DFT results

Y₄S₃Te₃ (R3m, #160) (at the lattice parameters of Bi₄S₃Te₃) was studied in PBE+D3(BJ), where its mean nearest-neighbour distance equals 2.883 Å and its mean bond length between the Y site and its 6 nearest neighbours equals 2.911 Å.

Within DFT-PBE, CdMnAsCl (R3m, #160) ((101̄0) biaxial strain, ε = +2%) (remark: not the ground state) is found to have a cell volume per atom of 28.1 Å³ per atom.